Computed values

PBE0-D3(BJ) predicts that gaseous PEt has a molecular dipole moment of 1.56 D, an orbital energy of the HOMO of -6.52 eV, a theoretical HOMO-LUMO energy gap of 4.19 eV, a zero-point correction of 170.6 kJ mol⁻¹, an entropy at 298 K and standard pressure of 287 J/(mol K) and a calculated harmonic wavenumber of the strongest IR absorption band of 3047 1/cm.